underdense amorphous InGaZnO4 of density 5.24 g/cm³, O atom (bonded to 1 In, 1 Ga and 1 Zn; 3.06 Å from the defect) at an O vacancy holding one H (charge +1; as H on metal; the missing O was bonded to 2 In and 2 Zn; nearest metals In at 2.0 Å, Zn at 2.2 Å, In at 2.2 Å, Zn at 2.3 Å and Ga at 3.4 Å) / r²SCAN (remark: such values missed their lab check; a learned potential made the glass) / quadrupole coupling C_Q of ¹⁷O: 4.68 MHz / field-gradient asymmetry η: 0.64
amorphous oxide of In and Ga in the atomic ratio 1:5, O atom (bonded to 1 In and 2 Ga at 1.83 to 2.08 Å), defect-free, quenched sample 1 / HSE06 on r2SCAN geometries (remark: such values missed their lab check; a learned potential made the glass) / quadrupole coupling C_Q of ¹⁷O: 5.70 MHz